DFT results

We ran PBEsol ΔSCF on r2SCAN+rVV10 geometries on a C atom (in a molecule with no bond to the surface; bonded to 2 H and 2 C; one of 2 alike) of intact adsorbed butanal on α-cristobalite SiO₂(101) slab terminated by 2.4 Me3SiO and 2.4 OH groups per nm² of surface (surface coverage 0.61 nm⁻²) (remark: not checked against measurements; one of several forms of this termination; at best metastable, as a reacted form is lower) and found that its core-level C 1s binding-energy shift (relative to C bonded to 2 H and 2 C in gaseous butanal, a mean over 2 such atoms) is -0.94 eV.